Calculations on NaLiBa5CaN2 [Amm2] with PBEsol yield a volumetric mass density of 3.407 g/cm³, an average distance from each atom to its closest neighbor of 2.865 Å, an a of 6.712 Å, a b-axis length of 8.240 Å, a c-axis length of 13.83 Å and an average distance from Ba to its 2 nearest neighbors of 2.712 Å.
Calculations on cubic BaPbSn2O6 [Fm-3m, no. 225] with PBEsol yield a volumetric mass density of 8.135 g/cm³, an average distance from each atom to its closest neighbor of 2.223 Å, an a of 8.211 Å, an average distance from Ba to its 12 nearest neighbors of 2.903 Å and an average distance from Pb to its 12 nearest neighbors of 2.903 Å.
Calculations on monoclinic Y2ScIn3Al2N8 [Pm, no. 6] with PBEsol yield a volumetric mass density of 6.461 g/cm³, an average distance from each atom to its closest neighbor of 2.238 Å, an a of 5.590 Å, a b-axis length of 3.238 Å, a c-axis length of 10.57 Å and a lattice angle β of the conventional cell of 100.1 °.
With r²SCAN, we obtain for cubic Y3AlF12 [Im-3m, no. 229] a volumetric mass density of 2.946 g/cm³, an average distance from each atom to its closest neighbor of 1.997 Å, an a of 8.378 Å, an average distance from Y to its 6 nearest neighbors of 2.169 Å and an average distance from Al to its 6 nearest neighbors of 1.872 Å.
With PBE, we obtain for tetragonal HfZrGeSiO8 [I-4, no. 82] a volumetric mass density of 6.648 g/cm³, an average distance from each atom to its closest neighbor of 1.808 Å, an a of 4.845 Å, a c-axis length of 10.61 Å, an average distance from Zr to its 8 nearest neighbors of 2.213 Å and an average distance from Hf to its 8 nearest neighbors of 2.219 Å.
Calculations on orthorhombic Ga2AlAsNP [C2221, no. 20] with PBE yield a volumetric mass density of 4.483 g/cm³, an average distance from each atom to its closest neighbor of 2.137 Å, an a of 5.289 Å, a b-axis length of 15.34 Å, a c-axis length of 5.229 Å and an average distance from As to its 4 nearest neighbors of 2.461 Å.
Calculations on rhombohedral In2AlGaO6 [R3, no. 146] with PBE yield a volumetric mass density of 6.226 g/cm³, an average distance from each atom to its closest neighbor of 1.996 Å, an a of 5.290 Å, a c-axis length of 13.94 Å, an average distance from Ga to its 6 nearest neighbors of 2.063 Å and an average distance from Al to its 6 nearest neighbors of 1.966 Å.
With PBE, we obtain for monoclinic AlInPAs [Cm, no. 8] a volumetric mass density of 4.160 g/cm³, an average distance from each atom to its closest neighbor of 2.464 Å, an a of 7.143 Å, a b-axis length of 12.38 Å, a c-axis length of 7.101 Å and a lattice angle β of the conventional cell of 109.2 °.
With r²SCAN, we obtain for InGa2AsP2 [Cc] a volumetric mass density of 4.762 g/cm³, an average distance from each atom to its closest neighbor of 2.413 Å, an a of 6.943 Å, a b-axis length of 12.05 Å, a c-axis length of 6.909 Å and a lattice angle β of the conventional cell of 109.2 °.
Calculations on monoclinic Ge4InBiSb2Te10 [Pm, no. 6] with PBE yield a volumetric mass density of 5.962 g/cm³, an average distance from each atom to its closest neighbor of 2.827 Å, an a of 9.815 Å, a b-axis length of 6.130 Å, a c-axis length of 9.890 Å and a lattice angle β of the conventional cell of 92.83 °.
Calculations on monoclinic YScInGaN4 [P2/m, no. 10] with LDA yield a volumetric mass density of 6.639 g/cm³, an average distance from each atom to its closest neighbor of 2.256 Å, an a of 5.443 Å, a b-axis length of 3.251 Å, a c-axis length of 5.644 Å and a lattice angle β of the conventional cell of 110.4 °.
With PBE, we obtain for KTlCl2 [P4/mmm] a volumetric mass density of 3.878 g/cm³, an average distance from each atom to its closest neighbor of 3.223 Å, an average distance from K to its 6 nearest neighbors of 3.228 Å and an average distance from Tl to its 6 nearest neighbors of 3.228 Å.